DFT results

r2SCAN run on silver tantalate (C2/m), (010) plane strained biaxially by +1.6%, remaining dimensions unchanged finished: energy relative to the unstrained cell = 5.377 meV/atom, mean in-plane stress, positive in tension = 3.624 GPa
rSCAN run on In2Ga3AlP2As4 (P1) (remark: doubtful: it includes the strain energy of another functional's geometry) finished: energy of mixing from Ga5AlP2As4 and In5AlP2As4 in the R3 structure = 13.10 meV/atom
PBEsol run on Pd5Ge (C2/m) finished: formation energy = -0.30 eV per atom
OFR2 run on PdTi4 (I4/mmm) finished: calculated band gap = 0.00 eV